DFT results

exchange reaction ReF6(g) + AlH(CH3)2(g) → ReHF5(g) + Al(CH3)2F(g) | ωB97X-D3(BJ) | Re-F distance (reacting bond in the first reactant) 1.82 Å | Re-F Mayer bond order (reacting bond in the first reactant) 1.07 | Hirshfeld charge on the Re in the first reactant 0.92 e | Al-H distance (reacting bond in the second reactant) 1.59 Å | Al-H Mayer bond order (reacting bond in the second reactant) 0.94 | Hirshfeld charge on the Al in the second reactant 0.55 e